O vacancy with added OH near the interface of SiO2 on Si0.75Ge0.25(001) strained to Si, in the Si0.75Ge0.25, 0.3 Å away from interface 1 by DFT-HSE06 (remark: one site in one model; a lower structure may be missing; not checked against measurements) => energy of the passivation reaction with H2 and O2 molecules as atom reservoirs, Fermi level at the mid-gap of Si0.75Ge0.25, exothermic < 0 -3.72 eV, passivation energy using H2O, liberating 1/2 H2, negative when exothermic, with E_F at gap centre of Si0.75Ge0.25 -1.10 eV